Y3Au2Zn in P4/mmm by WC (remark: doubtful: it includes the strain energy of another functional's geometry) => enthalpy of formation -0.7 eV atom⁻¹
Co6Ga4Sn3Ge in C2, #5 by PET-OMat-S (machine-learned potential) => S-wave velocity of the polycrystalline material 2.365 km s⁻¹, Debye temperature (elastic) 320.6 K